Crystal, Symmetry, System, Method, Remark, Result
HgZn4S2Te3, R3m, "neutral sulfur monovacancy (V(S)) (site 2 of 2), 40-site supercell, all Δμ = 0 relative to the elemental phases", rMS-RPBEl, doubtful: it includes the strain energy of another functional's geometry, defect formation energy 3.3 eV
AuAg, Pmma, "(100) surface, 11.9 Å film", AM05, -, electronic density of states near the Fermi level (within about 0.2 eV) 0.301 states/eV per atom
lithium titanium pyrophosphate, P21, "germanium substituting for phosphorus (Ge(P)) (site 2 of 2), 1-in-8 replacement", HSE06, doubtful: it includes the strain energy of another functional's geometry, ΔE_sub 2.7 eV
CoAlCl6, -, "zinc substituting for cobalt (Zn(Co)) in a sheet, 1-in-4 replacement", HISS, doubtful, electron affinity (EA) 8.9 eV
Sc2Pd5Au5, C2/m, "zinc substituting for gold (Zn(Au)) (next to 4 Au, 6 Pd and 2 Sc), 1-in-15 replacement", r2SCAN, -, electronic density of states near the Fermi level (within about 0.4 eV) 0.305 states/eV per atom
SrSn2, P-3m1, -, r2SCAN, -, lattice parameter a 4.582 angstrom; unit-cell parameter c 5.461 angstrom
VGaO3(010), Cmcm, film thickness 12.1 Å, r2SCAN, "not the ground state; doubtful: the cells may be in different spin or electronic states, so their differences needn't come from the stated change", surface energy γ 1.1 J/m²
CuSiAsS, R3m, -, PBEsol, doubtful: the gap is so narrow that the bands may be crossed or inverted, calculated min. direct gap 0.312 eV
alpha-rhombohedral boron(10-11), -, film thickness 4.0 Å, SOGGA, -, electron affinity (EA) 5.0 eV
IrPTe, Pbca, -, HSE06, -, calculated band gap Eg 1.6 eV
CrAsTe(001), P213, film thickness 12.5 Å, LDA, -, electron affinity (EA) 4.7 eV
potassium peroxide(110), Cmce, film thickness 4.8 Å, r2SCAN, -, calculated band gap Eg 1.8 eV
alpha-copper pyroarsenate, -, "neutral oxygen monovacancy (V(O)) (site 3 of 4), cell size N_atoms = 44", optPBE-vdW, "not the ground state; doubtful: the moment doesn't fit the electron count, so bands are partly filled on this k-mesh", total magnetic moment per cell 7.379 Bohr magnetons; highest spin moment of any atom 0.618 Bohr magnetons
La5PAs4(100), Immm, film thickness 4.3 Å, LDA, doubtful: it includes the strain energy of another functional's geometry, surface energy γ 1.1 J/m²
TiPd2(001), I4/mmm, film thickness 4.3 Å, optB88-vdW, -, electronic density of states near the Fermi level (within about 0.2 eV) 0.952 states/eV per atom
cesium silver iron chloride double perovskite(110), -, film thickness 10.7 Å, HSE06, not the ground state, highest spin moment of any atom 4.160 Bohr magnetons
Cu3Ru3Nb2, P-3m1, -, OFR2, -, electronic density of states near the Fermi level (within about 0.4 eV) 0.590 states/eV per atom
monoclinic sodium antimony disulfide(001), -, film thickness 5.7 Å, HSE06, -, surface energy γ 0.1 J/m²
Sn2S3Te, Pmc21, "nanosheet, thickness 1 layer", TM, doubtful: the gap is so narrow that the bands may be crossed or inverted, calculated band gap Eg 0.1 eV
Ti2NbWCu2, P4mm, -, HSE06, -, volume per atom 15 A^3/atom
cerium monoxide, Fm-3m, "neutral hydrogen in an interstitial position (H(i)), cell size N_atoms = 32", r²SCAN+D3(BJ)+SOC, -, electronic density of states near the Fermi level (within about 0.4 eV) 1.927 states/eV per atom
Mg3Ta2TiOs6, Cmmm, -, PET-MAD-S 1.6 (machine-learned potential), -, bulk modulus B 170 GPa
TiSnS4(001), P21/c, film thickness 6.1 Å, HISS, "doubtful: the cells may differ in a second way, such as a distortion that only some of them made, so their differences needn't come from the stated change", electron affinity (EA) 4.1 eV
HfZr3Ru4Co16, P-43m, -, PBEsol, -, net magnetic moment μ 1.1 μB/atom
RbBeI3, C2/m, -, r2SCAN, -, enthalpy of formation -1.3 eV atom⁻¹
BaAuZnIn, R3m, "(11-20) surface, 11.4 Å film", r²SCAN+SOC, doubtful: it includes the strain energy of another functional's geometry, surface energy γ 0.6 J/m²
Hf3TiBi2P2, P3m1, "oxygen substituting for phosphorus (O(P)) (next to 3 Hf and 3 Ti), 12.5% O doping", r2SCAN, -, electronic density of states near the Fermi level (within about 0.4 eV) 0.361 states/eV per atom
Si11C, P3m1, "germanium substituting for carbon (Ge(C)), 1-in-4 replacement", LDA, doubtful: it includes the strain energy of another functional's geometry, ΔE_sub -2.9 eV
Mo5Pt4, I4/mmm, "neutral molybdenum monovacancy (V(Mo)) (next to 6 Mo and 6 Pt), cell size N_atoms = 27", HSE06, -, electronic density of states near the Fermi level (within about 0.4 eV) 0.668 states/eV per atom
MgAgAs-type ErAuSn, -, -, PBEsol, -, electronic density of states near the Fermi level (within about 0.4 eV) 1.884 states/eV per atom; DOS spin polarization near EF -81.69 %; highest spin moment of any atom 2.594 Bohr magnetons
HgMoIr2, P4/mmm, -, PBEsol, -, bulk modulus B 241 GPa
LiAlP2S6, C2/c, "sheet, 1 layer", HSEsol, -, electron affinity (EA) 3.3 eV